Na2FeBr4 (space group #65), ↑↑↓ spin order / LDA / computed E_g: 0.00 eV
ordered HgS0.25Te0.75 (space group #215), under biaxial strain of +1.5% in the (001) plane, other dimensions fixed / GAM / total energy per atom referenced to zero strain: 2.566 meV/atom / average in-plane normal stress (+ tensile, − compressive): 0.872 GPa
Sr2Cu2MgO2Se2 (space group #139) / r²SCAN / volume: 16.8 A^3/atom
Hf3Fe2Cu (space group P4/mmm) / MACE-MPA-0 (machine-learned potential) / volume: 16.0 A^3/atom
Ag2Al (space group Cmmm), -1% uniaxial strain along [010] / PBEsol / DOS within ~0.2 eV of E_F: 0.260 states/eV per atom
Cu5Ni4 (space group #139) / PBEsol / DOS within ~0.2 eV of E_F: 1.107 states/eV per atom / spin polarization near E_F: -26.24 % / largest local spin magnetic moment μ_spin: 0.129 Bohr magnetons
manganese aluminum (space group #123), [110] axis strained uniaxially by +1.5% / PBEsol / mean transverse strain ε_trans: -0.567 %
BaPt3Cu2 (space group #191) / HSE06 / DOS within ~0.2 eV of E_F: 0.215 states/eV per atom / Hill-averaged shear modulus G_H: 61.57 GPa / Hill-averaged Young's modulus: 159.4 GPa / elastic stiffness c11: 216.3 GPa / elastic stiffness c12: 91.13 GPa / elastic stiffness c13: 79.25 GPa
Pb3SeTe2 (space group Cmmm) / r²SCAN / maximum first-shell Pb–neighbour separation r_max: 3.857 Å
MnFe5CoNi (space group #71), (001) plane strained biaxially by +1.5% / PBEsol / maximum first-shell Fe–neighbour separation r_max: 2.434 Å / out-of-plane strain normal to (001): -1.800 %
Mo5Cu (space group #12) / r²SCAN / volume: 15.2 A^3/atom
copper germanium sulphide (space group #44), (100) plane strained biaxially by +4.5% / PET-OMAD-S (machine-learned potential) / total energy per atom referenced to zero strain: 29.53 meV/atom / average in-plane normal stress (+ tensile, − compressive): 5.762 GPa
La3CuZrS7 (space group #173), (10-10) plane strained biaxially by -1.2% / PET-MAD-S 1.6 (machine-learned potential) (remark: doubtful) / total energy per atom referenced to zero strain: 1.612 meV/atom / average in-plane normal stress (+ tensile, − compressive): -0.840 GPa
CuAu6In2 (space group #12) / BLYP (remark: doubtful: it includes the strain energy of another functional's geometry) / ΔH_f: 0.04 eV/atom
Pb3SnTe4 (space group #12), (001) plane strained biaxially by +0.5% / PBEsol (remark: doubtful) / electron band mass: 0.12 m₀
Ni8Zn5HgGe2 (space group #65) / PBEsol / DOS within ~0.4 eV of E_F: 0.499 states/eV per atom
TaTi3SiC2 (space group #63) / PBEsol / volume: 12.6 A^3/atom
RuPtCu2Al2 (space group #42), constrained to the RuCoCu2Al2 lattice / PBEsol / DOS within ~0.2 eV of E_F: 0.596 states/eV per atom
Mg4Sc6HfZr (space group I4/mmm), -1% biaxial strain in the (001) plane / HLE17 / DOS within ~0.4 eV of E_F: 1.256 states/eV per atom
AgAu5P (space group #123), constrained to the MgAu5P lattice / PET-OMat-S (machine-learned potential) / bulk elastic modulus: 111 GPa
TaAu6Sb (space group #123), constrained to the TaPd6Sb lattice / HSE06 / bulk elastic modulus: 320 GPa
elemental sulfur (space group #15) / HSE06+D3 / computed E_g: 2.97 eV; vs measured: S (Fddd): band gap = 2.5 eV
CuAlS2 (space group P42/m) / HLE16 / electron band mass: 0.76 m₀; vs measured: CuAlS2 (I-42d): electron mass = 0.12 m_e (single crystal, exciton reflectivity analysis)
Co8Cu (space group #139) / PBEsol / bulk elastic modulus: 231 GPa